HISS run on Sr2CaAg2 [P4/mbm], neutral Ag-on-Ca antisite, 30-atom cell finished: density of states N(E) averaged over approximately EF ± 0.4 eV = 0.544 states/eV per atom
GFN1-xTB (tight binding) run on Si5C7 [Pmm2], neutral Si-on-C antisite (site 6 of 7), 48-atom cell finished: density of states N(E) averaged over approximately EF ± 0.4 eV = 0.112 states/eV per atom
HSE06 run on Hf4AuSnN2 [P-6m2, no. 187], neutral Hf antisite on the Au site, calculated in a cell of 32 atoms finished: density of states N(E) averaged over approximately EF ± 0.4 eV = 0.343 states/eV per atom
HSE06 run on Rh3CuAl4 [Pmmm, no. 47] finished: density of states N(E) averaged over approximately EF ± 0.4 eV = 0.288 states/eV per atom
HSE06 run on YScAgCu [P4mm, no. 99], substitutional Li impurity at the Cu site, substitution level 1/8 finished: density of states N(E) averaged over approximately EF ± 0.4 eV = 0.597 states/eV per atom
HSE06 run on LaRh2Zn3 [P6/mmm, no. 191], neutral missing Rh atom, calculated in a cell of 36 atoms finished: density of states N(E) averaged over approximately EF ± 0.4 eV = 0.404 states/eV per atom
r²SCAN+SOC run on Ti5VC2N4 [Cm, no. 8], substitutional W impurity at the Ti site (site 4 of 5), substitution level 1/15 finished: density of states N(E) averaged over approximately EF ± 0.4 eV = 0.392 states/eV per atom
SOGGA run on B2 TiRu [Pm-3m, no. 221], substitutional Er impurity at the Ti site, substitution level 1/16 finished: density of states N(E) averaged over approximately EF ± 0.4 eV = 0.415 states/eV per atom, spin polarization near the Fermi level = -30.85 %, cell spin magnetic moment = 2.753 Bohr magnetons, maximum local spin moment = 2.707 Bohr magnetons